DFT results

The reaction O-H* + CoCp(CO)2 → O-Co(CO)2* + CpH (CoCp(CO)2 = dicarbonyl(cyclopentadienyl)cobalt) on amorphous Al2O3 surface with an OH density of 7.2 nm⁻² (1.11 nm² supercell) was studied in optB88-vdW//r²SCAN+rVV10 (remark: r2SCAN+rVV10 missed its lab check on barriers; includes a surface proton's move; one patch of a glass that a learned potential made; the slab has a lower form), where its activation barrier from the adsorbed state equals 1.31 eV. Within ωB97M-V//ωB97X-D3(BJ), the pre-reaction complex for Mo(CO)5 + B(OH)(OSiH3)2 → MoH(OB(OSiH3)2)(CO)5 in the gas phase (singlet; second reactant: a molecular model of boron's hydroxyl; surface modeled: silica) (remark: not checked against measurements) is found to have a H − H(separated reactants) at 298 K of -72.9 kJ/mol. Within harmonic transition-state theory on optB88-vdW//rev-vdW-DF2, the reaction Ni(CH3N(CH3)CH2C(CH3)O)* → Ni* + CH3N(CH3)CH2C(CH3)O* on Ni(111) (remark: the same calculation in rev-vdW-DF2 missed its lab check on barriers; close to its periodic image, so may depend on the cell's size) is found to have a base-10 logarithm of the forward reaction rate constant in s⁻¹ at 200 °C of 3.4, a base-10 logarithm of the forward reaction rate constant in s⁻¹ at 300 °C of 4.7, a base-10 logarithm of the forward reaction rate constant in s⁻¹ at 400 °C of 5.6 and a log10 of the reverse rate constant in s⁻¹ at 300 °C, per site at unit coverages of 9.8. The reaction Ru(PhEt)(Et-chd) → Ru(PhEt)* + Et-chd (Ru(PhEt)(Et-chd) = (1-ethyl-1,4-cyclohexadiene)(ethylbenzene)ruthenium) at a full inhibitor layer of acetylacetone (enol) (bound by Hacac + NH2* → C5H7O2* + NH3; 3.4 per nm²) on amorphous Si3N4 with surface densities of 4.3 NH2 and 4.3 NH per nm² (1.16 nm² supercell) was studied in HSE06-D3(BJ)//r²SCAN+rVV10 (remark: not checked against measurements; crowded by its periodic images; from a constrained structure, not a true saddle; its edge-sharing tetrahedra may be unusually reactive; one patch of a glass that a learned potential made; the slab has a lower form), where its activation barrier from the adsorbed state equals 5.72 eV. Within PBEsol ΔSCF on r²SCAN+rVV10 geometries, a Cl atom (bonded to Mo; Cl-Mo 2.24 Å) of intact adsorbed MoOCl4 on amorphous SiO2 after drying, with 1.4 free OH/nm² and exposed, strained Si centers (adsorbed at an areal density of 0.69/nm²) (remark: not checked against measurements; one small patch, and a learned potential made the glass; the surface is metastable, as it has a lower form; at best metastable, as a reacted form is lower; less sure, as electrons probably drifted into a level that the hole pulls down) is found to have a Cl 2p3/2 core-level shift with respect to Mo-bound Cl in gaseous MoOCl4 of 0.15 eV. Within PBEsol, 6-atom platinum cluster on the (100) surface of copper (lowest-energy isomer identified, without surface reaction) (remark: the same calculation in r2SCAN+rVV10 missed its lab check; a larger cell may hold a lower, longer shape; rests on an intact structure that is metastable against reacting with the surface; the program warned about an electronic state) is found to have an E_bind per atom, free-atom reference (positive = stable) of 6.01 eV. interstitial H in amorphous InGaZnO4 (cooled at 3 K/ps) (168-atom sample no. 6) was studied in HSE06 (remark: a learned potential made the glass; not checked against measurements; the RPA puts such levels lower in energy), where its (+1/-1) transition level below the conduction band minimum (most stable site for each charge state, hydride only for charge -1) equals -1.04 eV and its energy of the conduction band minimum relative to the (+1/-1) transition level, between each charge state's most favourable site equals -0.71 eV. Within HSE06 (partly with r²SCAN force constants) + T-matrix and Boltzmann transport, interstitial N in 4H-SiC (P63mc) (4H polytype, neutral, 1 unpaired electron, 1e20 defects/cm³, 300 K, relaxation-time approximation) (remark: the same calculation in r2SCAN missed its lab check; leaves out scattering by the defect's spin or reorientation; from a small supercell, whose images affect the defect strongly) is found to have a 50% accumulation frequency of the lattice thermal conductivity of 3.1 THz and a phonon mean free path ℓ at which the normalised accumulated κ is 50% of 1200 nm. Within RPBE//rev-vdW-DF2, CrB-type nickel monoboride (remark: not checked against measurements) is found to have a formation free energy at 200 °C including harmonic vibrational contributions of -0.246 eV atom⁻¹, a formation free energy at 300 °C including harmonic vibrational contributions of -0.249 eV atom⁻¹ and a formation free energy at 400 °C including harmonic vibrational contributions of -0.251 eV atom⁻¹. Within HSE06, Ti on S's site in free-standing monolayer 2H-MoS2 (remark: such sites, shapes and spins missed their lab check) is found to have a spin magnetic moment per supercell, charge state +1 of 1 Bohr magnetons, a d_min(Ti–S) in charge state +1 of 2.51 Å, a Bader (QTAIM) charge of the Ti atom, q = +1 of 1.26 e, a spin magnetic moment per supercell, charge state 0 of 0.0 Bohr magnetons, a d_min(Ti–Mo) in charge state 0 of 2.54 Å and a Bader (QTAIM) charge of the Ti atom, q = 0 of 1.22 e. Within CCSD(T)//ωB97X-D3(BJ), the gas-phase reaction e + SnHI → SnH + I⁺ + 2e (remark: not checked against measurements) is found to have an Eth (thermochemical, 0 K) of 12.88 eV. Within r2SCAN, a Zn atom (bonded to 5 O at 2.01 to 2.15 Å) in amorphous indium zinc oxide with an atomic In:Zn ratio of 1:3 (no defects, quench #1) (remark: such values missed their lab check; a learned potential made the glass) is found to have a nuclear quadrupole coupling constant C_Q of ⁶⁷Zn of 10.8 MHz and a η (EFG) of 0.51.